GGA-PBEsol run on rutile-type ZrO2 (space group P42/mnm), (001) surface, 8.1 Å film finished: average distance from each atom to its closest neighbor = 1.998 Å, extent of the slab's atomic coordinates along the surface normal = 6.407 Å, minimum distance between any two atoms = 1.942 Å
PBE+D3(BJ) run on VSnS4 (space group C2/m), nanosheet, 1L finished: average distance from each atom to its closest neighbor = 2.415 Å, thickness d from the bottommost to the topmost atom = 2.895 Å, a-axis lattice constant = 3.429 Å, b-axis lattice constant = 6.223 Å
r2SCAN meta-GGA run on AlAs, (110) facet, d_slab = 10.0 Å finished: average distance from each atom to its closest neighbor = 2.439 Å, extent of the slab's atomic coordinates along the surface normal = 8.453 Å, minimum distance between any two atoms = 2.417 Å
GGA-PBEsol run on Zr2Ir (space group I4/mcm), (101) facet, d_slab = 6.4 Å finished: average distance from each atom to its closest neighbor = 2.653 Å, extent of the slab's atomic coordinates along the surface normal = 4.733 Å, minimum distance between any two atoms = 2.619 Å
GGA-PBEsol run on Ca2N (space group R-3m), (11-20) facet, d_slab = 7.1 Å finished: average distance from each atom to its closest neighbor = 2.218 Å, extent of the slab's atomic coordinates along the surface normal = 5.362 Å, minimum distance between any two atoms = 2.174 Å
GGA-PBEsol run on HfTiO4 (space group P21212), (010) surface, 5.1 Å film finished: average distance from each atom to its closest neighbor = 1.863 Å, extent of the slab's atomic coordinates along the surface normal = 4.098 Å, minimum distance between any two atoms = 1.797 Å
GGA-PBEsol run on Co (space group Fd-3m), (001) facet, d_slab = 7.5 Å finished: average distance from each atom to its closest neighbor = 2.303 Å, extent of the slab's atomic coordinates along the surface normal = 6.354 Å, minimum distance between any two atoms = 2.143 Å
GGA-PBEsol run on InGa3C3 (space group P-6m2), (11-20) facet, d_slab = 6.9 Å finished: average distance from each atom to its closest neighbor = 2.001 Å, extent of the slab's atomic coordinates along the surface normal = 5.475 Å, minimum distance between any two atoms = 1.916 Å
GGA-PBEsol run on Li2TaSbO6 (space group R-3), (11-20) facet, d_slab = 5.2 Å finished: average distance from each atom to its closest neighbor = 1.910 Å, extent of the slab's atomic coordinates along the surface normal = 4.742 Å, minimum distance between any two atoms = 1.794 Å
GGA-PBEsol run on Ag2CuSn (space group Pmn2_1), (100) facet, d_slab = 6.9 Å finished: average distance from each atom to its closest neighbor = 2.787 Å, extent of the slab's atomic coordinates along the surface normal = 4.946 Å, minimum distance between any two atoms = 2.731 Å
GGA-PBE run on SnPtSe4 (space group Imma), (110) facet, d_slab = 8.2 Å finished: average distance from each atom to its closest neighbor = 2.520 Å, extent of the slab's atomic coordinates along the surface normal = 6.158 Å, minimum distance between any two atoms = 2.441 Å
GGA-PBEsol run on MgBC (space group P-6m2), (11-20) facet, d_slab = 10.0 Å finished: average distance from each atom to its closest neighbor = 1.870 Å, extent of the slab's atomic coordinates along the surface normal = 9.729 Å, minimum distance between any two atoms = 1.540 Å
GGA-PBEsol run on TiN, (001) facet, d_slab = 6.3 Å finished: average distance from each atom to its closest neighbor = 2.042 Å, extent of the slab's atomic coordinates along the surface normal = 4.345 Å, minimum distance between any two atoms = 1.975 Å
GGA-PBE run on WC-type ZrS (space group P-6m2), (11-20) surface, 6.9 Å film finished: average distance from each atom to its closest neighbor = 2.580 Å, extent of the slab's atomic coordinates along the surface normal = 5.325 Å, minimum distance between any two atoms = 2.556 Å
GGA-PBEsol run on In3AlN4 (space group P3m1), (11-20) surface, 8.6 Å film finished: average distance from each atom to its closest neighbor = 2.011 Å, extent of the slab's atomic coordinates along the surface normal = 7.211 Å, minimum distance between any two atoms = 1.799 Å
GGA-PBE run on CoNiAl2 (space group P4/mmm), (110) surface, 10.2 Å film finished: average distance from each atom to its closest neighbor = 2.441 Å, extent of the slab's atomic coordinates along the surface normal = 8.344 Å, minimum distance between any two atoms = 2.388 Å